Computed values

| Formula | Symmetry | System | Theory | Result |
|---|---|---|---|---|
| ordered InP0.5As0.5 | P-4m2, No. 115 | (001) plane strained biaxially by +2.4% | GGA-PBEsol | energy relative to the unstrained cell 7.112 meV/atom; mean in-plane stress, positive in tension 1.756 GPa |
| AlB3N4 | P-6m2, No. 187 | pressurized to 6 GPa | PBE+D3(BJ) | calculated smallest direct gap 3.592 eV |
| CuCrO2 (cuprous chromite) | C2/m, No. 12 | (001) plane strained biaxially by +1% | GGA-PBEsol | lattice constant a 4.980 Å; lattice constant b 2.988 Å; lattice constant c 5.934 Å; density 5.756 g/cm³; mean distance to the nearest neighbour 1.871 Å; shortest distance from Cr to its first shell of neighbours 1.976 Å |
| VCoNiSi3 | R3m, No. 160 | +1.2% [0001] uniaxial strain | r²SCAN | volume 13.0 Å³ per atom |